DFT results

## cubic CSi (F-43m), C-site P in the core of the 30° C-core Shockley partial, Burgers vector 1/6⟨112⟩, line along ⟨110⟩, glide plane (111), core structure: glide set, with its core atoms paired along the line, one defect per 12.3 Å of line
r²SCAN results
shortest interatomic distance from P in the bulk crystal (charge state +1): 2.15 Å
Löwdin partial charge of P in the bulk for the +1 charge state: -0.09 e